| formula | system | theory | remark | result |
|---|---|---|---|---|
| N occupying the oxygen site in amorphous 3:2:1 In-Ga-Zn oxide | at an O site originally bonded to Ga at 1.88 Å, Zn at 2.15 Å, In at 2.17 Å, Ga at 2.25 Å | DD-PBE0 | a learned potential made the glass; not checked against measurements, and a related check on crystals missed; a single hole may be bound too weakly; one site in one model | transition level below conduction band (+1/0) 1.64 eV; transition level below conduction band (0/-1) 1.51 eV; transition level above valence band (+1/0) 1.68 eV; transition level above valence band (0/-1) 1.82 eV |
| N_O in low-density a-InGaZnO₄ (4.75 g/cm³) | oxygen position formerly bound to one gallium (1.83 Å) and two indium atoms (2.10, 2.21 Å) | HSE06 (relaxed in HSE06) | a learned potential made the glass; not checked against measurements, and a related check on crystals missed; the RPA puts such levels lower in energy; one site in one model | transition level below conduction band (+1/-1) 1.14 eV |
| a-In-Ga-Zn-O (In:Ga:Zn = 1:3:6) containing an O_i defect | at a site where it rests at charge 0 as a peroxide ion, with O bonded to Ga at 1.95 Å, Zn at 2.00 Å, Zn at 2.23 Å, and O bonded to In at 2.31 Å, In at 2.36 Å | HSE | a learned potential made the glass; not checked against measurements, and a related check on crystals missed; a single hole may be bound too weakly; one site in one model | transition level below conduction band (0/-1) 0.80 eV; transition level above valence band (0/-1) 1.78 eV |
| vacancy of B beside an adatom of H in free-standing monolayer h-BN | - | HSE | the conduction band edge is a weakly bound state; such values missed their lab check | transition level below conduction band (0/-1) 3.23 eV |
| a-In-Ga-Zn-O (In:Ga:Zn = 1:2:1) containing an O_i defect | at a site where it rests at charge 0 as a peroxide ion, with O bonded to Ga at 1.93 Å, Zn at 2.11 Å, and O bonded to Ga at 1.93 Å, In at 2.23 Å | HSE06 (relaxed in HSE06) | a learned potential made the glass; not checked against measurements, and a related check on crystals missed; one site in one model | transition level below conduction band (0/-1) 1.04 eV; transition level below conduction band (-1/-2) 1.30 eV; transition level above valence band (0/-2) 1.65 eV; transition level above valence band (0/-1) 1.79 eV; transition level above valence band (-1/-2) 1.52 eV |
| F_O defect in a-In-Ga-O (In/Ga = 2/1) | at an O site with original bond lengths of 1.87 and 1.92 Å (Ga–O) and 2.24 Å (In–O) | HSE06 (relaxed in HSE06) | a learned potential made the glass; not checked against measurements; one site in one model; may include the glass's own relaxation; includes a lasting rearrangement of the glass | transition level below conduction band (+1/-1) -0.71 eV |
| peroxide center from intrinsic hole trapping (q = +2) in amorphous indium-gallium-zinc oxide with a metal atom ratio of 2:1:1 | in the few-Å vicinity of a VBM O atom, initially threefold coordinated (Ga 1.88 Å, Zn 1.88 Å, Zn 1.91 Å) | r²SCAN | a learned potential made the glass; not checked against measurements, and a related check on crystals missed; one site in one model; the holes would rather be in the valence band | transition level below conduction band (+2/0) 1.44 eV; transition level above valence band (+2/0) -0.18 eV |
| interstitial O₂ in a-InGaZnO with In:Ga:Zn = 4:2:3 | averaged over void-adjacent sites | HSE06 (relaxed in HSE06) | a learned potential made the glass; not checked against measurements, and a related check on crystals missed | transition level below conduction band (-1/-2) 0.31 eV; transition level below conduction band (0/-2) 0.57 eV; transition level below conduction band (0/-1) 0.81 eV |